Computed values

Formula  System  Method  Remark  ¹⁷O QCC (C_Q) [MHz]  Quadrupolar asymmetry
amorphous InGaZnO$_4$ with a low mass density of 4.75 g cm⁻³  O atom (bonded to 2 In and 1 Ga at 1.82 to 2.17 Å), sample 5, generated by quenching, no defect introduced  DFT-r2SCAN  such values missed their lab check; a learned potential made the glass  4.91  0.17